Simulation summary

Task: estimate the RPBE//rev-vdW-DF2 result for the reaction W(CO)6(g) + 2 (CH3)3CNH2(g) → W(s) + 11/4 CH3C(CH2)CH3(g) + 3 CO2(g) + N2(g) (remark: this method missed its lab check, putting depositions too far uphill).
Answer: electronic energy of reaction -0.78 eV, ΔrG at 200 °C, pi = 1 bar for every gas -3.39 eV, ΔrG at 300 °C, pi = 1 bar for every gas -3.88 eV and ΔrG at 400 °C, pi = 1 bar for every gas -4.37 eV

Q: What does RPBE//rev-vdW-DF2 give for the reaction Pt(MeCp)(CH3)3(g) + 9 N2H4(g) → Pt(s) + 9 HCN(g) + 8 H2(g) + 9 NH3(g) (remark: this method missed its lab check, putting depositions too far uphill)?
A: The electronic energy of reaction is -0.05 eV, the ΔrG at 200 °C, pi = 1 bar for every gas is -13.38 eV, the ΔrG at 300 °C, pi = 1 bar for every gas is -15.61 eV and the ΔrG at 400 °C, pi = 1 bar for every gas is -17.87 eV.

Task: estimate the RPBE//rev-vdW-DF2 result for the reaction Cu(hfac)2(g) + [Al(N(CH3)2)3]2(g) + 13/2 H2(g) → CuAl(s) + Al(N(CH3)2)2(hfac)(g) + 4 CH3NCH2(g) + CH3CCH(g) + C2H4(g) + 2 H2O(g) + 6 HF(g) (hfac: hexafluoroacetylacetonate) (remark: this method missed its lab check, putting depositions too far uphill).
Answer: electronic energy of reaction -1.40 eV, ΔrG at 200 °C, pi = 1 bar for every gas -7.12 eV, ΔrG at 300 °C, pi = 1 bar for every gas -8.38 eV and ΔrG at 400 °C, pi = 1 bar for every gas -9.62 eV

Task: estimate the optB88-vdW//rev-vdW-DF2 result for the reaction Ni(iPr-amd)2(g) + AlI3(g) → NiAl(s) + HiPr-amd(g) + CH3CHCH2(g) + 2/3 CH3CCH(g) + CH3CN(g) + HCN(g) + 5/3 H2(g) + 3/2 I2(g) (HiPr-amd: N,N'-diisopropylacetamidine, iPr-amd: N,N'-diisopropylacetamidinate) (remark: this method missed its lab check, putting depositions too far uphill).
Answer: electronic energy of reaction 5.91 eV, ΔrG at 200 °C, pi = 1 bar for every gas 0.84 eV, ΔrG at 300 °C, pi = 1 bar for every gas -0.07 eV and ΔrG at 400 °C, pi = 1 bar for every gas -0.97 eV

Q: What does r²SCAN+rVV10//rev-vdW-DF2 give for the reaction Cu(hfac)2(g) + CH3CH2OH(g) → Cu(s) + 2 Hhfac(g) + CH3CHO(g) (Hhfac: hexafluoroacetylacetone (enol), hfac: hexafluoroacetylacetonate) (remark: this method missed its lab check, putting depositions too far uphill)?
A: The electronic energy of reaction is 0.24 eV, the ΔrG at 200 °C, pi = 1 bar for every gas is -0.80 eV, the ΔrG at 300 °C, pi = 1 bar for every gas is -0.99 eV and the ΔrG at 400 °C, pi = 1 bar for every gas is -1.18 eV.

Q: What does RPBE//rev-vdW-DF2 give for the reaction CoCp2(g) + 2 Si2Cl6(g) + H2(g) → CoSi(s) + 3 SiCl4(g) + 2 CpH(g) (remark: this method missed its lab check, putting depositions too far uphill)?
A: The electronic energy of reaction is -1.89 eV, the ΔrG at 200 °C, pi = 1 bar for every gas is -2.38 eV, the ΔrG at 300 °C, pi = 1 bar for every gas is -2.50 eV and the ΔrG at 400 °C, pi = 1 bar for every gas is -2.60 eV.

Q: What does optB88-vdW//rev-vdW-DF2 give for the Mo(C₆H₆)₂/NH₃ process for Mo, Mo(C₆H₆)₂(g) + 6 NH₃(g) → Mo(s) + 6 HCN(g) + 6 CH₄(g) (remark: this method missed its lab check, putting depositions too far uphill)?
A: The electronic energy of reaction is 4.45 eV, the ΔrG at 200 °C, pi = 1 bar for every gas is -0.25 eV, the ΔrG at 300 °C, pi = 1 bar for every gas is -1.09 eV and the ΔrG at 400 °C, pi = 1 bar for every gas is -1.91 eV.

Task: estimate the r²SCAN+rVV10//rev-vdW-DF2 result for the reaction NiCp(NO)(g) + 2 SiH3N(CH3)2(g) → NiSi2(s) + 2 CH3NCH2(g) + 3/2 C2H2(g) + HCN(g) + CO(g) + 9/2 H2(g) (remark: this method missed its lab check, putting depositions too far uphill).
Answer: electronic energy of reaction 5.47 eV, ΔrG at 200 °C, pi = 1 bar for every gas 0.09 eV, ΔrG at 300 °C, pi = 1 bar for every gas -0.87 eV and ΔrG at 400 °C, pi = 1 bar for every gas -1.83 eV

Task: estimate the rev-vdW-DF2 result for the reaction Ir(EtCp)(chd)(g) + 7/2 N2H4(g) → Ir(s) + C6H6(g) + 7 HCN(g) + 9 H2(g) (chd: 1,3-cyclohexadiene) (remark: this method missed its lab check, putting depositions too far uphill).
Answer: electronic energy of reaction 8.01 eV, ΔrG at 200 °C, pi = 1 bar for every gas -2.83 eV, ΔrG at 300 °C, pi = 1 bar for every gas -4.58 eV and ΔrG at 400 °C, pi = 1 bar for every gas -6.36 eV

Q: What does RPBE//rev-vdW-DF2 give for the reaction Hf(N(CH3)2)3Cp(g) + SiHCl3(g) → HfSi(s) + 7/2 C2H4(g) + 3 HCN(g) + CH4(g) + 3 HCl(g) (remark: this method missed its lab check, putting depositions too far uphill)?
A: The electronic energy of reaction is 7.27 eV, the ΔrG at 200 °C, pi = 1 bar for every gas is 0.42 eV, the ΔrG at 300 °C, pi = 1 bar for every gas is -0.84 eV and the ΔrG at 400 °C, pi = 1 bar for every gas is -2.10 eV.

Task: estimate the optB88-vdW//rev-vdW-DF2 result for the reaction Ti(N(CH₃)₂)4(g) + 6 SiH₂I₂(g) → TiSi₂(s) + 4 SiHI₃(g) + 4 CH₃NCH₂(g) + 6 H₂(g) (remark: this method missed its lab check, putting depositions too far uphill).
Answer: electronic energy of reaction 4.98 eV, ΔrG at 200 °C, pi = 1 bar for every gas 0.13 eV, ΔrG at 300 °C, pi = 1 bar for every gas -0.72 eV and ΔrG at 400 °C, pi = 1 bar for every gas -1.58 eV

Q: What does r²SCAN+rVV10//rev-vdW-DF2 give for the reaction 11/3 Ni2Al3(s) + Ni(tmeda)Cl2(g) → 2/3 AlCl3(s) + 25/3 NiAl(s) + 2 AlN(s) + 2 C(s) + 4 CH4(g) (tmeda: tetramethylethylenediamine) (remark: this method missed its lab check, putting depositions too far uphill)?
A: The electronic energy of reaction is -10.10 eV, the ΔrG at 200 °C, pi = 1 bar for every gas is -12.49 eV, the ΔrG at 300 °C, pi = 1 bar for every gas is -12.90 eV and the ΔrG at 400 °C, pi = 1 bar for every gas is -13.30 eV.

Task: estimate the optB88-vdW//rev-vdW-DF2 result for the reaction Zr(N(CH3)2)3Cp(g) + 2 SiCl4(g) + 5 H2(g) → ZrSi2(s) + 3 CH3NCH2(g) + 5/2 C2H4(g) + 8 HCl(g) (remark: this method missed its lab check, putting depositions too far uphill).
Answer: electronic energy of reaction 10.51 eV, ΔrG at 200 °C, pi = 1 bar for every gas 5.93 eV, ΔrG at 300 °C, pi = 1 bar for every gas 5.01 eV and ΔrG at 400 °C, pi = 1 bar for every gas 4.10 eV

Task: estimate the rev-vdW-DF2 result for the reaction 11/3 Al(CH3CH(CH2)CH3)3(g) + 1/2 [NiCl2]2(g) → NiAl3(s) + 2/3 AlCl3(g) + 11 CH3C(CH2)CH3(g) + 11/2 H2(g) (remark: this method missed its lab check, putting depositions too far uphill).
Answer: electronic energy of reaction 3.05 eV, ΔrG at 200 °C, pi = 1 bar for every gas -7.43 eV, ΔrG at 300 °C, pi = 1 bar for every gas -9.28 eV and ΔrG at 400 °C, pi = 1 bar for every gas -11.14 eV

Task: estimate the RPBE//rev-vdW-DF2 result for the reaction Ni(Me-amd)2(g) + 4 Zn(C2H5)2(g) → Ni(s) + 4 Zn(g) + 10 C2H4(g) + 4 HCN(g) + 7 H2(g) (Me-amd: N,N'-dimethylacetamidinate) (remark: this method missed its lab check, putting depositions too far uphill).
Answer: electronic energy of reaction 12.80 eV, ΔrG at 200 °C, pi = 1 bar for every gas -2.04 eV, ΔrG at 300 °C, pi = 1 bar for every gas -4.67 eV and ΔrG at 400 °C, pi = 1 bar for every gas -7.30 eV

Task: estimate the RPBE//rev-vdW-DF2 result for the reaction MoCl₅(g) + 3/2 Si₃H₈(g) → MoSi₂(cr) + 5/2 SiCl₂(g) + 6 H₂(g) (remark: this method missed its lab check, putting depositions too far uphill).
Answer: electronic energy of reaction -1.42 eV, ΔrG at 200 °C, pi = 1 bar for every gas -4.96 eV, ΔrG at 300 °C, pi = 1 bar for every gas -5.61 eV and ΔrG at 400 °C, pi = 1 bar for every gas -6.28 eV